Calculated properties

Crystal  Space group  Functional  Result
C$_{2}$H$_{6}$ClCuN$_{7}$  P2$_{1}$/c, monoclinic  r²SCAN+rVV10  d$_{NN}$(N–H) 1.02 angstrom; d$_{NN}$(C–H) 1.09 angstrom; minimum N–N interatomic distance 1.14 angstrom; d$_{NN}$(C–Cl) 1.81 angstrom; d$_{NN}$(Cu–N) 1.99 angstrom
BaBeO2  P3121  DFT (r2SCAN)  d$_{NN}$(Be–O) 1.58 angstrom; d$_{NN}$(Ba–O) 2.67 angstrom
Fe$_{4}$Ni$_{15}$Sb  P4/mmm, tetragonal  DFT (r2SCAN)  minimum Ni–Ni interatomic distance 2.46 angstrom; d$_{NN}$(Fe–Ni) 2.48 angstrom; d$_{NN}$(Ni–Sb) 2.52 angstrom
BaSr$_{2}$Au  R$\bar{3}$m, rhombohedral  DFT (r2SCAN)  d$_{NN}$(Sr–Au) 3.13 angstrom; minimum Ba–Ba interatomic distance 4.52 angstrom
LaPdAl  Pnma  DFT (r2SCAN)  d$_{NN}$(Pd–Al) 2.59 angstrom; d$_{NN}$(La–Pd) 2.88 angstrom
Ag$_{3}$SeO$_{3}$F$_{3}$  R3, rhombohedral  DFT (r2SCAN)  d$_{NN}$(Se–O) 1.69 angstrom; d$_{NN}$(Se–F) 2.04 angstrom; d$_{NN}$(Ag–O) 2.32 angstrom; d$_{NN}$(Ag–F) 2.37 angstrom
CaZnAl  Pnma, orthorhombic  DFT (r2SCAN)  d$_{NN}$(Zn–Al) 2.62 angstrom; d$_{NN}$(Ca–Zn) 3.11 angstrom
CaErO(BO$_{3}$)  Pnma, orthorhombic  DFT (r2SCAN)  d$_{NN}$(B–O) 1.38 angstrom; d$_{NN}$(Er–O) 2.17 angstrom; d$_{NN}$(Ca–O) 2.23 angstrom
Fe3Rh5  Cmmm  DFT (r2SCAN)  d$_{NN}$(Fe–Rh) 2.49 angstrom; minimum Rh–Rh interatomic distance 2.63 angstrom
Mn3C2  Pnma  DFT (r2SCAN)  d$_{NN}$(Mn–C) 2.01 angstrom
Pu2HCl8  P-1  r²SCAN+U  d$_{NN}$(H–Cl) 1.55 angstrom; d$_{NN}$(Pu–Cl) 2.69 angstrom
SrMg$_{3}$Pd$_{2}$  P6/mmm, hexagonal  DFT (r2SCAN)  d$_{NN}$(Mg–Pd) 2.73 angstrom; d$_{NN}$(Sr–Pd) 3.47 angstrom
TaVRh  Amm2  DFT (r2SCAN)  minimum V–V interatomic distance 2.37 angstrom; d$_{NN}$(V–Rh) 2.38 angstrom; d$_{NN}$(Ta–Rh) 2.83 angstrom
CuInF$_{5}$  C2/c, monoclinic  DFT (r2SCAN)  d$_{NN}$(Cu–F) 1.88 angstrom; d$_{NN}$(In–F) 2.05 angstrom
Mn$_{2}$Ni$_{3}$IrGa$_{2}$  P$\bar{4}$m2, tetragonal  DFT (r2SCAN)  d$_{NN}$(Mn–Ni) 2.50 angstrom; d$_{NN}$(Ni–Ga) 2.51 angstrom; d$_{NN}$(Ir–Ga) 2.57 angstrom
La$_{3}$Co$_{4}$Ga$_{4}$  I$\bar{4}$3m, cubic  DFT (r2SCAN)  d$_{NN}$(Co–Ga) 2.38 angstrom; d$_{NN}$(La–Ga) 3.09 angstrom
RbH$_{2}$PO$_{2}$  Pnma, orthorhombic  DFT (r2SCAN)  d$_{NN}$(H–P) 1.42 angstrom; d$_{NN}$(P–O) 1.51 angstrom; d$_{NN}$(Rb–O) 2.86 angstrom
antiperovskite Mg$_{3}$SbN  -  DFT (r2SCAN)  d$_{NN}$(Mg–N) 2.17 angstrom; d$_{NN}$(Mg–Sb) 3.07 angstrom
RbAc$_{2}$IrO$_{6}$(O$_{2}$)  P2/m, monoclinic  DFT (r2SCAN)  minimum O–O interatomic distance 1.46 angstrom; d$_{NN}$(Ir–O) 1.90 angstrom; d$_{NN}$(Ac–O) 2.58 angstrom; d$_{NN}$(Rb–O) 2.81 angstrom
MgRh5Ga4  P4/mmm  DFT (r2SCAN)  d$_{NN}$(Rh–Ga) 2.53 angstrom; d$_{NN}$(Mg–Rh) 2.70 angstrom
CsIrNbO$_{6}$  Imma, orthorhombic  DFT (r2SCAN)  d$_{NN}$(Ir–O) 1.91 angstrom; d$_{NN}$(Nb–O) 1.96 angstrom; d$_{NN}$(Cs–O) 3.23 angstrom
Ba$_{3}$Pd$_{4}$Ag$_{2}$  C2/m, monoclinic  DFT (r2SCAN)  minimum Pd–Pd interatomic distance 2.63 angstrom; d$_{NN}$(Pd–Ag) 2.68 angstrom; d$_{NN}$(Ba–Pd) 3.36 angstrom
CaLaAu$_{2}$Sb$_{2}$  P6$_{3}$/mmc, hexagonal  r²SCAN+rVV10  d$_{NN}$(Au–Sb) 2.73 angstrom; d$_{NN}$(La–Au) 3.17 angstrom; d$_{NN}$(Ca–Sb) 3.28 angstrom
UAu$_{2}$Si$_{2}$  I4/mmm, tetragonal  DFT (r2SCAN)  minimum Si–Si interatomic distance 2.32 angstrom; d$_{NN}$(Au–Si) 2.56 angstrom; d$_{NN}$(U–Si) 3.22 angstrom